Formula, Space group, Theory, Result
ordered Hf0.5Ti0.5Pt3, #123, r²SCAN, Fermi-level DOS including spin-orbit effects 0.13 per eV per atom; binding energy per atom relative to free atoms (SOC included) 6.20 eV/atom
Zr2Ir3In2, #166, r²SCAN, Fermi-level DOS including spin-orbit effects 0.28 per eV per atom
La3Ir4Ge4, Immm, r²SCAN, Fermi-level DOS including spin-orbit effects 0.46 per eV per atom
Sc2Mg2Hf, #139, r²SCAN, Fermi-level DOS including spin-orbit effects 0.73 per eV per atom; binding energy per atom relative to free atoms (SOC included) 3.53 eV/atom
CoIr, P2/m, r²SCAN, Fermi-level DOS including spin-orbit effects 1.04 per eV per atom; binding energy per atom relative to free atoms (SOC included) 5.46 eV/atom
Pd15PtCu4, #123, r²SCAN, Fermi-level DOS including spin-orbit effects 1.23 per eV per atom
BaCuAgSb2, #129, r2SCAN+rVV10, Fermi-level DOS including spin-orbit effects 0.34 per eV per atom
ZrAuZn2, #63, r²SCAN, Fermi-level DOS including spin-orbit effects 0.48 per eV per atom
ZrSb2, #58, r²SCAN, Fermi-level DOS including spin-orbit effects 0.17 per eV per atom
BaIrPdIn2, #129, r²SCAN, Fermi-level DOS including spin-orbit effects 0.59 per eV per atom
TiTa5Pt2, #115, r²SCAN, Fermi-level DOS including spin-orbit effects 0.70 per eV per atom; binding energy per atom relative to free atoms (SOC included) 7.11 eV/atom
AcAsO, #63, r²SCAN, Fermi-level DOS including spin-orbit effects 0.18 per eV per atom